Simulation summary

Calculations on Sb replacing Mo in a sheet of TaMoS4 (with 16.7% antimony) with PBEsol yield a height between the outermost atoms of 3.157 Å, a mean distance from the doped site to its 6 nearest neighbours of 2.585 Å and a change in area per atom of 1.395 %. Calculations on Br replacing Se in a sheet of vanadium diselenide (VSe2) (with 7.14% bromine) with PBE yield a height between the outermost atoms of 3.233 Å, a mean distance from the doped site to its 3 nearest neighbours of 2.659 Å and a change in area per atom of 0.983 %. With PBEsol, we obtain for a neutral Se vacancy (next to 2 Bi and 1 Sb) in a sheet of BiSbSe2Te (20-atom cell) a height between the outermost atoms of 7.161 Å, a mean outward shift of the defect site's first shell of neighbours of -0.056 Å and a largest shift of a host atom of 0.167 Å. With PBEsol, we obtain for a neutral C vacancy in a sheet of GeC (32-atom cell) a height between the outermost atoms of 1.018 Å, a mean outward shift of the defect site's first shell of neighbours of -0.136 Å and a largest shift of a host atom of 0.775 Å.